- Zr-Ir-Zn compound ZrIr2Zn in Fm-3m, cubic: r²SCAN mean atomic volume 15.6 Å^3/atom
- Mg2IrSi2 (magnesium iridium silicide) in P4/mbm, tetragonal: r2SCAN+SOC mean atomic volume 16.1 Å^3/atom
- Cs2Na2Mg3CdSb4 in Cm: GGA-PBEsol mean atomic volume 31.6 Å^3/atom
- Ba-Ag-Al compound BaAg2Al2 in P4/nmm, tetragonal: r²SCAN mean atomic volume 23.8 Å^3/atom